DFT results

zinc oxide (ZnO), Ge dopant on a Zn site (Ge(Zn)), charge state +2, free-carrier scattering neglected, directionally averaged / HSE06 (partly with r2SCAN force constants) + T-matrix and Boltzmann transport (remark: the same calculation in r2SCAN missed its lab check on dopants that give free carriers; the defect's scattering is probably a little low) / lattice thermal conductivity at 300 K (1e17 defects/cm³): 54.1 W/(m K) / lattice thermal conductivity at 300 K (1e18 defects/cm³): 54.0 W/(m K) / lattice thermal conductivity at 300 K (1e19 defects/cm³): 52.3 W/(m K) / lattice thermal conductivity at 300 K (1e20 defects/cm³): 41.9 W/(m K) / lattice thermal conductivity at 300 K (1e21 defects/cm³): 21.0 W/(m K)
amorphous SiO2 with 4.1 OH per nm², reaction [C3H8Si]H* + RuO4 → [C3H8Si]ORuO2(OH)* at a full inhibitor layer of (dimethylamino)trimethylsilane (bound by SiMe3(NMe2) + H* → SiC3H9* + C2H7N; 2.8 per nm²), less one molecule per cell,, 1.45 nm² cell / HSE06-D3(BJ)//r2SCAN+rVV10 (remark: not checked against measurements; one patch of a glass that a learned potential made; the slab has a lower form) / transition-state energy (relative to the separated reactants): 0.83 eV / activation barrier (from the adsorbed state): 1.35 eV / reaction energy (from the separated reactants to the adsorbed products): -1.46 eV
clean ruthenium (0001) surface, reaction AlMe2(OiPr) → AlMe(OiPr)* + Me* (AlMe2(OiPr) = isopropoxodimethylaluminium) at a full inhibitor layer of butanethiol (bound by BuSH → C4H9S* + ½ H2; 5.7 per nm²), less one molecule per cell,, lateral cell area: 1.57 nm² / r2SCAN+rVV10 (remark: not checked against measurements; the top may be a constrained point on the way into the layer) / transition-state energy (relative to the separated reactants): -0.36 eV
second transition state in the aqueous cleavage of the B-F bond of [B(OH)2F-F]⁻ by water (helped by HF), 3 further explicit waters, etchant at 1 mol/L, dissociative path; at this point: B-O forms and H transfer / B3LYP-D4/C-PCM / B-F distance (bond to the leaving group): 3.481 Å / magnitude of the imaginary frequency: 194 cm-1 / B-O distance (forming bond): 2.050 Å / angle between the forming bond and the bond to the leaving group: 88 degrees
neutral Cd atom interacting with a neutral Hg atom in vacuum, lowest electronic state found, positive when Hg carries the partial positive charge / scalar-relativistic r2SCAN / dipole moment (1.5 Å apart): -0.11 D / dipole moment (1.6 Å apart): 0.45 D / dipole moment (1.8 Å apart): 0.50 D / dipole moment (2 Å apart): 0.46 D / dipole moment (2.2 Å apart): 0.39 D / dipole moment (2.4 Å apart): 0.32 D
CH₂NH* → CH₂N* + H* step on the Si-terminated RhSi(011) slab (MnP prototype, axes b < a < c) / RPBE//rev-vdW-DF2 (remark: not checked against measurements) / reaction energy (each species adsorbed separately): 0.14 eV
initially bare monoclinic ZrO2(-111), after adsorbing 6.8 HF per nm², 1.33 nm² cell / r2SCAN+rVV10 (remark: a rebuilt layer, which a real surface needn't reach) / mean Bader charge (added H bonded to 1 O): 0.64 e / mean H-O bond length (added H bonded to 1 O): 0.975 Å
Sr₃In₁₁ (space group Immm), crystal structure from r²SCAN, cell edges a, b, c in order of increasing length / LAK + Boltzmann transport with a constant relaxation time (remark: the same calculation in r2SCAN missed its lab check on Hall coefficients for a constant mean free path; a component's sign depends on the scattering that is assumed) / ordinary weak-field Hall coefficient at 295 K (negative if electron-like) (field along a): 4.59 ×10⁻¹⁰ m³/C / ordinary weak-field Hall coefficient at 295 K (negative if electron-like) (field along b): 4.89 ×10⁻¹⁰ m³/C / ordinary weak-field Hall coefficient at 295 K (negative if electron-like) (field along c): 0.413 ×10⁻¹⁰ m³/C / ordinary weak-field Hall coefficient at 295 K (negative if electron-like) (averaged over directions): 3.30 ×10⁻¹⁰ m³/C